Computed values

crystal	space group	case	theory	remark	ΔE_sub [eV]
AuCu2Zn	I4/mmm, no. 139	substitutional Ga on the Au site (Ga_Au), 1 in 8	r²SCAN	-	0.15
Cs2GeAs2	Ibam	S substituting for As, 1 in 12	r²SCAN	-	-0.50
monoclinic InVO4	C2/m, no. 12	substitutional Tl on the In site (Tl_In) (site 1 of 2), 1 in 4	r²SCAN	-	2.89
Sn2Te2Se	-	S substituting for Se in a sheet, 1 in 7	PET-MAD-S 1.6 (machine-learned potential)	-	0.06
Ca2Ni3ZnSi4	C222, no. 21	substitutional Pd on the Ni site (Pd_Ni) (4-fold site), 1 in 9	DFT-LDA	doubtful: it includes the strain energy of another functional's geometry	-0.58
Ti2IrRhNi2Al2	P-4m2, no. 115	substitutional Nb on the Ti site (Nb_Ti), 1 in 8	GGA-PBEsol	-	1.12
Hf3SSe3Te2	P3m1, no. 156	substitutional Cl on the S site (Cl_S), 1 in 4	TM	doubtful: it includes the strain energy of another functional's geometry	0.18
YPdGe2	C2/m	Pt substituting for Pd, 1 in 8	r²SCAN	doubtful: the cells may differ in a second way, such as a distortion that only some of them made, so their differences needn't come from the stated change	-0.56
braggite (PdPt3S4)	-	substitutional Cl on the S site (Cl_S), 1 in 16	PET-MAD-S 1.6 (machine-learned potential)	-	1.13
Co3Si	P6_3/mmc, no. 194	substitutional Sn on the Co site (Sn_Co), 1 in 18	GGA-PBEsol	-	1.92
Sc2Sb2S3Se3	R3m, no. 160	substitutional Cl on the S site (Cl_S) (site 1 of 3), 1 in 12	rVV10	-	-0.07
L12 TiAl3	Pm-3m	Mg substituting for Al, 1 in 24	rMS-RPBEl	doubtful: it includes the strain energy of another functional's geometry	0.53
Rb2SrCdAs2	P-4m2	In substituting for Cd, 1 in 4	r²SCAN	-	0.38
KZnAs	P-6m2, no. 187	substitutional S on the As site (S_As), 1 in 12	AM05	doubtful: it includes the strain energy of another functional's geometry	-0.24
Ba4CaNb3O12	Im-3m, no. 229	substitutional Ta on the Nb site (Ta_Nb), 1 in 6	r2SCAN-L	doubtful: it includes the strain energy of another functional's geometry	-0.50
CdHgZn2Te4	P-4m2	Sb substituting for Hg, 1 in 4	GGA-PBEsol	-	1.94
SrPdAg4	F-43m, no. 216	substitutional La on the Sr site (La_Sr), 1 in 4	HSE	-	-0.80
Y3PdAg2	P-3m1, no. 164	substitutional Li on the Pd site (Li_Pd), 1 in 6	HSE	-	1.98
TaRu2In	P4/mmm, no. 123	substitutional Pb on the In site (Pb_In), 1 in 8	PET-OMAD-S (machine-learned potential)	-	1.43
Ag2Ga2SeTe3	C2	Sb substituting for Te (site 2 of 2), 1 in 12	GGA-PBEsol	doubtful	1.01
Zr2TiSn	P4/mmm, no. 123	substitutional Ta on the Zr site (Ta_Zr), 1 in 16	GAM	doubtful: it includes the strain energy of another functional's geometry	0.55
fluorite-type PtSn2	Fm-3m	Fe substituting for Sn, 1 in 16	r²SCAN	doubtful	0.68
TiRuPtAl	P4mm, no. 99	substitutional Zr on the Ti site (Zr_Ti), 1 in 8	r²SCAN	-	0.41
Cd5HgS3Se3	Cm, no. 8	substitutional In on the Cd site (In_Cd) (site 1 of 5), 1 in 15	TM	doubtful: it includes the strain energy of another functional's geometry	0.58